A Pt-on-Ir substitution in La2Ir3Ga (#166) (1-in-12 replacement) was studied in r²SCAN+rVV10, where its density of states within about 0.4 eV of the Fermi energy equals 0.513 states/eV per atom.
Within PBEsol, TiMo2 (I4/mmm) is found to have a density of states within about 0.4 eV of the Fermi energy of 0.863 states/eV per atom.
A Rb-on-Ba substitution in Ba2NiSbO6 (#139) (1-in-6 replacement) was studied in PBEsol (remark: doubtful: the average over energy may be far from the value at the Fermi level itself, and can even change the other way), where its density of states within about 0.4 eV of the Fermi energy equals 0.663 states/eV per atom.
A Zr-on-La substitution (site 1 of 2) in LaZnSn (#194) (1-in-12 replacement) was studied in PBEsol, where its density of states within about 0.4 eV of the Fermi energy equals 0.332 states/eV per atom.
Zr6MnSn2 (#189) was studied in LDA, where its density of states within about 0.4 eV of the Fermi energy equals 1.055 states/eV per atom.
L12 Ni3Si was studied in LAK, where its density of states within about 0.4 eV of the Fermi energy equals 0.643 states/eV per atom.
Sb substituting for Si (next to 1 Ge and 3 Si) in SnSiGe2 (P3m1) (1 in 8) was studied in r2SCAN, where its density of states within about 0.4 eV of the Fermi energy equals 0.221 states/eV per atom.
Within r²SCAN+SOC, a neutral missing Sn atom (next to 2 S and 4 Te) in HfSnS2Te2 (#8) (supercell of 36 atoms) (remark: doubtful: the average over energy may be far from the value at the Fermi level itself, and can even change the other way) is found to have a density of states within about 0.4 eV of the Fermi energy of 0.220 states/eV per atom.
AgCu4AuSn2 (Amm2) was studied in optPBE-vdW, where its density of states within about 0.4 eV of the Fermi energy equals 0.266 states/eV per atom.
Within LDA, neutral interstitial S in HfTaSSe3 (#156) (supercell of 24 atoms) (remark: doubtful: the average over energy may be far from the value at the Fermi level itself, and can even change the other way) is found to have a density of states within about 0.4 eV of the Fermi energy of 0.304 states/eV per atom.
Rh3Mg2Ga (#123) was studied in PBEsol, where its density of states within about 0.4 eV of the Fermi energy equals 0.462 states/eV per atom.
Within r²SCAN+rVV10, a neutral Sr-on-Ti antisite in Sr2TiPd3As4 (#115) (supercell of 40 atoms) is found to have a density of states within about 0.4 eV of the Fermi energy of 0.317 states/eV per atom.